Simulation summary

Crystal & Space group & Method & Volume [A^3/atom] \\
\hline
BaLa2Cu & P-3m1 & DFT-PBEsol & 36 \\